DFT results

| compound | space group | system | theory | result |
|---|---|---|---|---|
| Ti2NbGe2 | P4/mbm | neutral Ti vacancy (VTi), 40-atom cell | GGA-PBEsol | electronic DOS in a window of about ±0.4 eV centered on the Fermi energy 0.597 states/eV per atom |
| Ta2W3 | R-3m | (11-20) surface, 9.0 Å film | r²SCAN | surface energy 3.2 J/m² |